DFT results

MgAu2F8 (C2/m)
functional: rVV10
lowest optical-branch frequency at the BZ center (negative for an imaginary mode): 20.89 cm⁻¹

ordered Cd0.6Hg0.4S0.2Te0.8 (P1)
functional: Stillinger-Weber (force field)
lowest optical-branch frequency at the BZ center (negative for an imaginary mode): 38.83 cm⁻¹

Ca2LaMg3 (P4/mmm)
functional: MACE-MPA-0 (machine-learned potential)
lowest optical-branch frequency at the BZ center (negative for an imaginary mode): 70.67 cm⁻¹

BiScSe3 (P21/m)
functional: SevenNet-l3i5 (machine-learned potential)
lowest optical-branch frequency at the BZ center (negative for an imaginary mode): 35.68 cm⁻¹